First-principles data

formula  symmetry  system  functional  remark  result
zircon-type hafnium(IV) silicate  -  indium incorporated on the hafnium sublattice (In_Hf)  DD-RSH-CAM  a lower state may be missing; a charge may not be stable; the carriers may be the host's own; this method missed its lab check  (1+/0) CTL above the VBM 1.52 eV; (1+/0) CTL below the CBM 7.35 eV
(2×1)-reconstructed Ge(100) surface with each dimer atom capped by a single H  -  etch step (*Ge)2(*GeH)GeH + H2O(g) + H2O(g) → (*Ge)2(*GeH)Ge(OH) + H2(g) + H2O(g) (H2O replacing H, with a second H2O as the proton's relay), 1.28 nm² cell  transition-state theory on HSE06-D3(BJ)//r2SCAN+rVV10  r2SCAN+rVV10 missed its lab check on barriers  base-10 logarithm of the first-order rate constant in s⁻¹ for reaction of the adsorbed reactant at 25 °C -17.1; base-10 logarithm of the first-order rate constant in s⁻¹ for reaction of the adsorbed reactant at 250 °C -5.6; base-10 logarithm of the first-order rate constant in s⁻¹ for reaction of the adsorbed reactant at 600 °C 0.5
wurtzite GaN with Y on 8.33% of the cation sites  -  (0001) film at +3% biaxial strain, one quasi-random Ga44Y4N48 cell, single domain  LDA  not checked against measurements  33 component of the piezoelectric stress tensor e 1.60 C/m²; 31 component of the piezoelectric stress tensor e -0.27 C/m²; 15 component of the piezoelectric stress tensor e -0.17 C/m²; e31,f -0.80 C/m²
BaTiO3 (barium metatitanate)  P4mm, no. 99  tetragonal perovskite structure, in shear on (010) along [001], other stresses relaxed  PBEsol  not checked against measurements; in r2SCAN the structure is unstable, or nearly so, even before it's strained; earlier instabilities weren't tested  shear strain (engineering) at peak stress 14 %
a-InGaZnO4 at a low density of 4.75 g/cm³  -  O atom (bonded to 2 Ga; to 2 Ga and 1 Zn without the defect; 1.91 Å from the defect) at interstitial H (charge +1; as a hydroxyl; nearest metals Ga at 2.5 Å, Ga at 2.7 Å, In at 2.8 Å, Ga at 3.3 Å and Ga at 3.9 Å)  LAK on r2SCAN geometries  such values missed their lab check; a learned potential made the glass; includes a lasting rearrangement of the glass  ¹⁷O NMR quadrupolar coupling parameter C_Q -5.99 MHz
otherwise hydrogen-covered silicon (001)-(2×1) surface  -  reaction PH3(g) → PH2* + H* (dissociative adsorption; PH2 goes to the Si atom and H to the Ge atom) at the two atoms of one dimer (bare Si and bare Ge), 2.36 nm² cell  HSE06-D3(BJ)//r2SCAN+rVV10  not checked against measurements  pre-reaction adsorption energy, negative when bound -1.30 eV; reaction energy relative to the separated reactants -2.19 eV
gaseous Ba  -  name: barium atom  ωB97M-V//ωB97X-D3(BJ)  not checked against measurements  adiabatic ionisation potential (AIP) 5.25 eV
acid dissociation [Fe(C3H2O4)(H2O)4]⁺ ⇌ [Fe(C3H2O4)(OH)(H2O)3] + H⁺ in water  -  ligand, in any protonation state: malonate  LC-ωPBE-D3(BJ)/SMD//B3LYP-D4 with no outer waters and a literature proton hydration energy  the same calculation in ωB97M-V/SMD missed its lab check; the method's mean absolute error on like measurements is 4.1 log units  pKa value at 25 °C 2.2
bare W(110)  -  full inhibitor layer of trimethoxy(phenyl)silane (bound by SiPh(OMe)3 → SiC9H13O3* + ½ H2), 1.48 nm² cell, 1.3 molecules per nm²  r2SCAN+rVV10  a molecule has in effect broken  mean interatomic distance of the Si-W bonds to the surface 2.82 Å; mean interatomic distance of the C-W bonds to the surface 2.33 Å; mean interatomic distance of the O-W bonds to the surface 2.22 Å; mean net Bader charge of the largest adsorbed fragment per molecule -2.10 e; change in cell dipole moment relative to the uninhibited surface, positive with the positive end outward 1.57 e Å
the gas-phase dissociative electron attachment e⁻ + RuCl(NH2) → Ru(NH2)⁻ + Cl  -  -  B2GP-PLYP-D3(BJ)//ωB97X-D3(BJ)  not checked against measurements; a ground state's spin is unsure  Eth (thermochemical, 0 K) 3.39 eV
neutral Sc atom interacting with a neutral Br atom in vacuum  -  lowest electronic state found, spin-unrestricted  scalar-relativistic r2SCAN  -  total spin squared ⟨S²⟩ at an interatomic distance of 0.25 Å 0.00; total spin squared ⟨S²⟩ at an interatomic distance of 0.3 Å 0.00; total spin squared ⟨S²⟩ at an interatomic distance of 0.35 Å 0.00; total spin squared ⟨S²⟩ at an interatomic distance of 0.4 Å 0.00; total spin squared ⟨S²⟩ at an interatomic distance of 0.45 Å 0.00; total spin squared ⟨S²⟩ at an interatomic distance of 0.5 Å 0.00
N(CH3)3(ads) → CH3N(CH2)CH3(ads) + H(ads) on the Co(0001) surface  -  -  harmonic transition-state theory on RPBE//rev-vdW-DF2  -  200 °C forward rate constant, log10(k/s⁻¹) 2.9; 300 °C forward rate constant, log10(k/s⁻¹) 4.6; 400 °C forward rate constant, log10(k/s⁻¹) 5.8; log10 kb (s⁻¹ per site, unit coverages) at 300 °C 5.4; log10 of the reactive sticking coefficient at 300 °C -13.5
theta-Al2O3  C2/m  vacancy of Al, in its lowest form at each charge  DD-r2SCAN  not checked against measurements  ΔV_rel (q = -2, EF = EV) -1.8 Å3; relaxation volume (charge state -2, electron reservoir at the CBM) -16.3 Å3
Mo(N(CH3)2)4 adsorbed on Mo(110) precovered with 4.6 NH per nm²  -  1.75 nm² cell  rev-vdW-DF2  -  sum of net atomic Bader charges over the adsorbate -0.70 e; work-function difference between the surface with and without the adsorbate -0.76 eV; maximum harmonic vibrational wavenumber of the adsorbate 3101 cm⁻¹
AlN (aluminium nitride)  P63mc, no. 186  ordered substitutional alloy with In occupying 1/8 of the Al sites, wurtzite structure, neutral Al7InN8 cell of symmetry P3m1, in tension along [0001], other stresses relaxed  r2SCAN  -  dilatation at 14% applied strain in tension 10.5 %; dilatation at 15% applied strain in tension 11.6 %
α-quartz silicon(IV) oxide  P3221, no. 154  aluminum incorporated on the silicon sublattice (Al_Si), charge 0, spin 1/2, about C1 symmetry, nucleus: Al with 4 O at 1.69 to 1.83 Å, part of the defect, 1.83 Å from the atom with the most spin  HSE06  HSE06, which gave the structure, may spread the hole too far  ²⁷Al CQ 14.4 MHz; EFG asymmetry parameter η 0.35; spin density integrated over the atom's Voronoi cell -0.012 electrons; site-projected net spin of s character (PAW sphere) -0.003 electrons; p-orbital spin population in the atom's PAW sphere -0.007 electrons; d-projected spin magnetization within the atom's PAW sphere -0.004 electrons
Pca2₁ HfO2 with 3.12% Ca on cation sites, compensated by vacancies on 1.56% of O sites  -  stress-free, one quasi-random Hf31CaO63 cell  HSE06  -  mean static relative permittivity at constant strain 20.8; κ along the long axis a (static, fixed strain) 18.4; static relative permittivity εr along the b axis at constant strain 22.0; static dielectric tensor component ε33 at fixed strain, with 3 along the polar axis c 21.9
amorphous multicomponent oxide with In, Ga and Zn cations in a mole ratio of 5:1:3  -  In atom (bonded to 5 O; 2.83 Å from the defect) at interstitial H (charge +1; as a hydroxyl; nearest metals Zn at 2.3 Å, In at 2.6 Å, In at 2.7 Å, In at 2.8 Å and In at 2.9 Å)  r2SCAN  such values missed their lab check, which had only other elements; a learned potential made the glass  ¹¹⁵In nuclear quadrupole coupling constant (C_Q) -198 MHz; EFG asymmetry parameter η 0.77
the aqueous cleavage of the Si-N bond of Si(NH2)3-NHSiH3 (a cluster model of silicon nitride) by OH⁻ with N(CH3)4⁺  -  3 further explicit waters, etchant at 1 mol/L, its parts already together, associative path  LC-ωPBE-D3(BJ)/SMD//B3LYP-D4  this method missed its lab check  ΔGRC relative to isolated reactants (T = 25 °C) 24.1 kJ mol⁻¹; Gibbs free energy change at 25 °C from the separated reactants to transition state 1 (Si-O bond-forming step) 74.4 kJ mol⁻¹; free energy of intermediate 1 (adduct) at 25 °C with respect to the separated reactants 34.4 kJ mol⁻¹; G_rel of the 2nd TS (H transfer, 25 °C, reference: reactants at infinite separation) 34.3 kJ mol⁻¹; relative Gibbs energy of the adduct INT2 (25 °C, separated reactants as zero) 14.7 kJ mol⁻¹; Gibbs free energy change for forming the third intermediate (adduct) from the isolated reactants at 25 °C 62.0 kJ mol⁻¹
N-doped amorphous In-Ga-O (one N_O, In:Ga = 2:1)  -  at an O site originally bonded to Ga at 1.92 Å, Ga at 1.93 Å, In at 2.12 Å, In at 2.17 Å, Fermi level at the conduction band minimum, against ½N2 and ½O2  DD-PBE0  a learned potential made the glass; not checked against measurements, and a related check on crystals missed; one site in one model  ΔEf (charge +1) 6.15 eV; ΔEf (charge -1) 3.61 eV
unsupported 8-cation-layer (110) slab cleaved from ferroelectric o-ZrO2 (Pca21)  -  polar axis c, with 3 HF taken up on each face per 37 Å² cell  PBEsol on r2SCAN+rVV10 geometries  not checked against measurements  E_surf (mean of both faces, relative to the crystal and free HF at 0 K) -0.98 J/m²; energy measured from the monoclinic (P21/c) bulk and a reservoir of free HF at 0 K -233.2 meV per cation; relative energy of the parent bulk polymorph, referenced to bulk monoclinic P21/c 52.3 meV per cation; [E(slab + n HF) − E(bare slab) − n E(HF)]/n -1.942 eV
(Mg, Sn)-codoped w-AlN with Mg on 4.17% and Sn on 4.17% of cation sites  -  stress-free, one quasi-random Al44Mg2Sn2N48 cell, uniform polarization reversal through the layered hexagonal structure  LDA  not checked against measurements  polarization switching barrier 196.6 meV per formula unit; energy offset of the reversed-polarization state from the starting state, without dopant migration 2.4 meV per formula unit; spontaneous polarisation along c, taken as half the switched charge 133.8 μC cm⁻²
TiSi2  Fddd  off-center O on Ti's site, with a the shortest axis and c the longest  r2SCAN + defect scattering theory  not checked against measurements  isotropic average of the dilute-limit defect resistivity per at.% 27.1 μΩ cm per at.%; dρ_0,a/dc (c → 0) 27.4 μΩ cm per at.%; b-axis residual resistivity per atomic percent in the dilute limit 29.6 μΩ cm per at.%; c-axis residual resistivity per atomic percent in the dilute limit 24.4 μΩ cm per at.%
the aqueous equilibrium [TeO(OH)5]⁻ + C6H8O7 ⇌ [Te(C6H5O7)(OH)4]⁻ + 2 H2O  -  ligand, in any protonation state: citrate  LC-ωPBE-D3(BJ)/SMD//B3LYP-D4 with no outer waters  not checked against measurements, and ωB97M-V/SMD's mean absolute error on binding constants is 8.1 log units  log K value for the reaction at 25 °C 7.8
amorphous multicomponent oxide with In, Ga and Zn cations in a mole ratio of 1:1:2  -  O atom (bonded to 1 In, 2 Ga and 1 Zn; to 2 Ga and 1 Zn without the defect; 2.88 Å from the defect) at interstitial H (charge -1; as H on metal; nearest metals Ga at 1.6 Å, Zn at 2.1 Å, Zn at 3.0 Å, In at 3.2 Å and Zn at 3.3 Å)  HSE06 on r2SCAN geometries  such values missed their lab check; a learned potential made the glass; usually not the lowest form at this charge; includes a lasting rearrangement of the glass  ¹⁷O NMR quadrupolar coupling parameter C_Q 3.35 MHz
reaction Al(CH3CH(CH2)CH3)(N(CH3)2)* → Al(N(CH3)2)* + CH3CH(CH2)CH3* on Al-terminated Al3Ta(110)  -  -  rev-vdW-DF2  this method missed its lab check  forward barrier Ea,fwd, referenced to the adsorbed reactant 1.01 eV
gas-phase dissociative electron attachment e⁻ + SiMe3(NC4H8) → SiMe3⁻ + NC4H8  -  ligand: pyrrolidino  ωB97M-V//ωB97X-D3(BJ)  not checked against measurements  Eth (thermochemical, 0 K) 3.20 eV
beta-trisilicon tetranitride  P63/m, no. 176  magnesium–oxygen complex (Mg_Si–O_i), charge -2, atom: Mg with 4 N at 1.94 to 2.02 Å and 1 O at 2.04 Å, part of the defect  HSE06 ΔSCF on r2SCAN geometries  such values missed their lab check, which had only other elements; the frozen core may make Mg's shifts 10 to 20% too large  Mg 2p core-level binding energy shift relative to substitutional Mg on the Si site in charge state -2 0.25 eV
amorphous multicomponent oxide with In, Ga and Zn cations in a mole ratio of 3:1:2  -  O atom (bonded to 3 In and 1 Zn; 2.73 Å from the defect) at interstitial H (charge -1; as H on metal; nearest metals Zn at 1.6 Å, In at 2.1 Å, Zn at 2.6 Å, Zn at 2.7 Å and Zn at 3.1 Å)  r2SCAN  not checked against measurements; a learned potential made the glass; usually not the lowest form at this charge; without the cell's charged background, about 0.2 eV higher per unit of positive charge; with the core hole its sign may differ  initial-state contribution to the O 1s binding energy shift from the average over O atoms in the defect-free film -0.05 eV; O 1s binding energy shift without final-state effects, relative to the same atom in the absence of the defect -0.17 eV
ruthenium adatom on the (0001) face of hcp ruthenium  -  ideal cut  RPBE + transition-state theory with r2SCAN vibrations  the same calculation in r2SCAN missed its lab check  decimal logarithm of the defect diffusivity in cm²/s at 300 °C -7.4; log10 of the surface mass-transport diffusion coefficient δD in cm³/s at 100 °C -34.2; log10 of the surface mass-transport diffusion coefficient δD in cm³/s at 300 °C -25.8; log10 of the surface mass-transport diffusion coefficient δD in cm³/s at 400 °C -23.4
interstitial O2 molecule in amorphous In-Ga-Zn oxide (In:Ga:Zn = 2:3:1)  -  at a site beside a void where it rests at charge 0 as a triplet O2 molecule, with O bonded to no metal, and O bonded to no metal, Fermi level at the conduction band minimum, against O2 gas  r2SCAN  a learned potential made the glass; not checked against measurements, and a related check on crystals missed; without dispersion; one site in one model; includes a lasting rearrangement of the glass  ΔEf (charge -2) -0.48 eV
Si2ON2  Cmc21  Sb on Si's site  DD-RSH-CAM  -  nearest-neighbour distance dNN of Sb (neighbour: N), charge -3 2.11 Å; Sb displacement from the ideal lattice site, charge state -3 0.78 Å; nearest-neighbour distance dNN of Sb (neighbour: N), charge -4 2.29 Å; Sb displacement from the ideal lattice site, charge state -4 1.42 Å; nearest-neighbour distance dNN of Sb (neighbour: O), charge -5 2.13 Å; Sb displacement from the ideal lattice site, charge state -5 1.83 Å